Computed values

At the PET-MAD-S 1.6+D3(BJ) (machine-learned potential) level, MgCd2F6 (space group P-31m) shows a compression modulus of 91 GPa.

According to HSE06, TaMn4Ru (space group F-43m) has a computed bandgap energy of 0.00 eV.

At the r2SCAN level, Li2Hg2PSb (space group R3m) (-1% uniaxial strain along [1-100]) (remark: without LO-TO splitting) shows a maximum zone-center phonon frequency (no LO-TO splitting) of 294 cm-1.

According to PET-OMat-S (machine-learned potential), TiIr2Al (space group I4/mmm) has a ΔHf of -0.97 eV per atom.